ZrO2(-111) (monoclinic, hydroxylated, bridging OH at 4.5 nm⁻²), C atom (in C12H29N3Ta; bonded to 2 H, N and C; one of 4 alike) of the adsorbed product of the step O-H* + Ta(NtBu)(NEt2)3 → O-Ta(NtBu)(NEt2)2* + HNEt2, coverage = 0.75/nm2 by r²SCAN+rVV10 (remark: the product may have lower forms) → shortest C-H bond distance 1.09 angstrom, maximum bond distance r_max(C–H) 1.10 angstrom, bond length d(C-N) 1.47 angstrom, d(C–C) 1.53 angstrom, perpendicular height above the outermost heavy atom of the adsorbate-free substrate 1.7 angstrom
am-HfO2 with a surface OH concentration of 6.7 per nm², C atom (in C8H24N4Ta; bonded to 3 H and N; one of 8 alike) of the adsorbed product of the step O-H* + Ta(NMe2)5 → O-Ta(NMe2)4* + HNMe2, coverage = 0.84/nm2 by r²SCAN+rVV10 (remark: one small patch, and a learned potential made the glass; the product may have lower forms) → shortest C-H bond distance 1.09 angstrom, maximum bond distance r_max(C–H) 1.10 angstrom, bond length d(C-N) 1.45 angstrom, perpendicular height above the outermost heavy atom of the adsorbate-free substrate 3.6 angstrom
Mo(110), with half a layer of O in threefold hollows (2×1), C atom (bonded to 3 H and C; C-C 1.51 Å) of intact adsorbed Hf(NEtMe)4, coverage 0.55 per nm² by r²SCAN+rVV10 (remark: at best metastable, as a reacted form is lower) → shortest C-H bond distance 1.09 angstrom, maximum bond distance r_max(C–H) 1.11 angstrom, perpendicular height above the outermost heavy atom of the adsorbate-free substrate 1.9 angstrom
0.25 ML O(hcp)/Ru(0001)-(2×2), C atom (in a molecule with no bond to the surface; bonded to 2 H, O and C) of intact adsorbed SiMe3(OEt), coverage = 0.99/nm2 by r²SCAN+rVV10 → shortest C-H bond distance 1.09 angstrom, maximum bond distance r_max(C–H) 1.10 angstrom, bond length d(C-O) 1.43 angstrom, d(C–C) 1.51 angstrom, perpendicular height above the outermost heavy atom of the adsorbate-free substrate 2.3 angstrom
pristine TiN(100), C atom (in C2H6N; bonded to 3 H and N; one of 2 alike) of the adsorbed product of the step SiH(NMe2)3 → SiH(NMe2)2* + NMe2*, coverage = 0.86/nm2 by r²SCAN+rVV10 (remark: the program warned about the relaxation's electronic state; the product may have lower forms) → shortest C-H bond distance 1.10 angstrom, maximum bond distance r_max(C–H) 1.11 angstrom, bond length d(C-N) 1.44 angstrom, perpendicular height above the outermost heavy atom of the adsorbate-free substrate 2.9 angstrom